Calculated properties

orthorhombic SnGa2MgN4 [Pmm2, #25] by DD-RSH-CAM => theoretical bandgap energy 1.85 eV
Hf3ZrC2Te2 [P3m1] by r²SCAN => mean atomic volume 17.7 Å³ per atom
BaBi2PdO5 [P4/mbm] by AM05 => mean atomic volume 14.8 Å³ per atom
monoclinic ordered Ge0.375Sn0.375Si0.25 [Cm, #8], +0.5% biaxial strain parallel to (001) by HSE06 => theoretical bandgap energy 0.69 eV
trigonal W4Cr5 [P-3m1, #164] by r²SCAN => near-Fermi-level density of states (DOS, window half-width ≈ 0.2 eV) 0.582 states/eV per atom
monoclinic ordered Ba0.5Ca0.5Al2O4 [Pm, #6], -0.75% biaxial strain parallel to (100) by PBEsol => optical transition energy (median) 11.12 eV, energy relative to the unstrained structure 1.241 meV per atom, average in-plane stress (σ_xx + σ_yy)/2 (tensile > 0) -2.090 GPa
Au8Zn2Al [C2/m] by HSE06 => near-Fermi-level density of states (DOS, window half-width ≈ 0.4 eV) 0.236 states/eV per atom
TiPd2NiGe2 [P-4m2] by r²SCAN => formation energy from the elements -0.32 eV atom⁻¹
triclinic C16H4Br4N4 [P-1, #2], +1.2% biaxial strain parallel to (100) by HSEsol => theoretical bandgap energy 2.28 eV
rhombohedral ordered In0.5Al0.5P0.75Sb0.25 [R3m, #160] by OFR2 => near-Fermi-level density of states (DOS, window half-width ≈ 0.2 eV) 0.055 states/eV per atom
orthorhombic Ag14CoAl [Cmmm, #65] by EAM (force field) (remark: without LO-TO splitting) => highest Γ-point phonon frequency 240 cm⁻¹
Mn2V3AlS8 [R-3m], on the lattice of Mn2Cr3AlS8 by PBEsol => magnetic moment 0.28 μ_B/atom
orthorhombic CoPuC2 [Amm2, #38], +2.25% (001) biaxial strain, out-of-plane dimension fixed by CHGNet 0.3.0 (machine-learned potential) => energy relative to the unstrained structure 11.79 meV per atom, average in-plane stress (σ_xx + σ_yy)/2 (tensile > 0) 6.344 GPa
MgGaSiN3 [Cc], +2% biaxial strain in the (001) plane, other dimensions held by HSE06 => theoretical bandgap energy 4.56 eV
Hf4Cr3C2N5 [R3m] by rMS-RPBEl => near-Fermi-level density of states (DOS, window half-width ≈ 0.4 eV) 0.322 states/eV per atom, spin polarization near the Fermi level 23.69 %, largest on-site spin moment 2.680 μ_B
tetragonal Al5CoRu5Ti [I-4m2, #119] by PBEsol => lowest zone-centre optic mode frequency (negative when imaginary) 129.2 cm⁻¹